1. clean (001) face of TiSi2 in the C54 structure, surface Ti atom (bonded to 8 Si, and to Cl of the adsorbate; 0.1 Å above the adsorbate-free surface's top heavy atom; one of 2 alike) beside reacted SnCl4 (split into Cl2Sn (on Si and Ti) and 2 × Cl (on Ti)), coverage 0.64 × 10¹⁴ cm⁻²: r2SCAN ΔSCF on r2SCAN+rVV10 geometries (remark: its lab check passed, but had no case like this; the thin slab distorts; the surface is metastable, as it has a lower form; other products may be lower) Ti 2p3/2 chemical shift referenced to the substrate's own Ti 2p3/2 line 0.91 eV, initial-state part of BE(Ti 2p3/2) − BE(substrate Ti 2p3/2) 1.14 eV, ΔBE_final(Ti 2p3/2) vs. substrate peak -0.23 eV